Simulation summary

single Mo adatom on Cu(111) with In in a quarter of its top layer; transition-state theory on RPBE with r2SCAN+rVV10's prefactor (remark: not checked against measurements; functionals disagree on its spin; the added element's arrangement is assumed); rate per path of hopping in the easiest direction (25 °C): 130000 s⁻¹; rate per path of hopping in the easiest direction (100 °C): 3.6e+06 s⁻¹; rate per path of hopping in the easiest direction (250 °C): 1.6e+08 s⁻¹; rate per path of hopping in the easiest direction (400 °C): 1.3e+09 s⁻¹
lone cobalt adatom on a pseudomorphic Pd monolayer film on Ru(0001); transition-state theory on RPBE with r2SCAN+rVV10's prefactor (remark: not checked against measurements; the added element's arrangement is assumed; only a scale, as the barrier is under 3 kT); rate per path of hopping in the easiest direction (25 °C): 1.7e+11 s⁻¹; rate per path of hopping in the easiest direction (100 °C): 2.8e+11 s⁻¹; rate per path of hopping in the easiest direction (250 °C): 5e+11 s⁻¹; rate per path of hopping in the easiest direction (400 °C): 6.8e+11 s⁻¹
a single Rh adatom on Ta(100); transition-state theory on RPBE with r2SCAN+rVV10's prefactor (remark: the same calculation in r2SCAN+rVV10 missed its lab check on barriers); rate per path of hopping in the easiest direction (25 °C): 1.4e-19 s⁻¹; rate per path of hopping in the easiest direction (100 °C): 2.8e-13 s⁻¹; rate per path of hopping in the easiest direction (250 °C): 4.1e-06 s⁻¹; rate per path of hopping in the easiest direction (400 °C): 0.038 s⁻¹
W monomer on a pseudomorphic Pt monolayer supported on W(110); transition-state theory on r2SCAN+rVV10 (remark: not checked against measurements; the added element's arrangement is assumed); rate per path of hopping in the easiest direction (25 °C): 4.9e-12 s⁻¹; rate per path of hopping in the easiest direction (100 °C): 3e-07 s⁻¹; rate per path of hopping in the easiest direction (250 °C): 0.085 s⁻¹; rate per path of hopping in the easiest direction (400 °C): 90 s⁻¹
a single Mo adatom on one layer of pseudomorphic W on Mo(110); transition-state theory on PBEsol with r2SCAN+rVV10's prefactor (remark: not checked against measurements; the added element's arrangement is assumed); rate per path of hopping in the easiest direction (25 °C): 0.17 s⁻¹; rate per path of hopping in the easiest direction (100 °C): 73 s⁻¹; rate per path of hopping in the easiest direction (250 °C): 71000 s⁻¹; rate per path of hopping in the easiest direction (400 °C): 3.2e+06 s⁻¹
a single Cu adatom on one layer of pseudomorphic Ni on Co(0001); transition-state theory on RPBE (remark: not checked against measurements; the added element's arrangement is assumed; only a scale, as the barrier is under 3 kT); rate per path of hopping in the easiest direction (25 °C): 1.8e+11 s⁻¹; rate per path of hopping in the easiest direction (100 °C): 2.7e+11 s⁻¹; rate per path of hopping in the easiest direction (250 °C): 4.6e+11 s⁻¹; rate per path of hopping in the easiest direction (400 °C): 6e+11 s⁻¹
single Al adatom on clean Si(100)-p(2×2) with buckled dimers; transition-state theory on HSE06//r2SCAN+rVV10 with r2SCAN+rVV10's prefactor (remark: the same calculation in r2SCAN+rVV10 missed its lab check on barriers; may depend on the cell and k-mesh); rate per path of hopping in the easiest direction (25 °C): 2.2e+09 s⁻¹; rate per path of hopping in the easiest direction (100 °C): 9.7e+09 s⁻¹; rate per path of hopping in the easiest direction (250 °C): 5.1e+10 s⁻¹; rate per path of hopping in the easiest direction (400 °C): 1.3e+11 s⁻¹
a single Ru adatom on one layer of pseudomorphic Co on Rh(111); transition-state theory on RPBE (remark: not checked against measurements; it's partly embedded in the top layer; functionals disagree on its spin; the added element's arrangement is assumed; the prefactor is assumed, and may be tenfold off; only a scale, as the barrier is under 3 kT); rate per path of hopping in the easiest direction (25 °C): 9.6e+11 s⁻¹; rate per path of hopping in the easiest direction (100 °C): 1.7e+12 s⁻¹; rate per path of hopping in the easiest direction (250 °C): 3.8e+12 s⁻¹; rate per path of hopping in the easiest direction (400 °C): 6.1e+12 s⁻¹
lone Cu adatom on a single pseudomorphic Cu layer supported on Ir(111); transition-state theory on RPBE with r2SCAN+rVV10's prefactor (remark: not checked against measurements; the added element's arrangement is assumed); rate per path of hopping in the easiest direction (25 °C): 6.7e+10 s⁻¹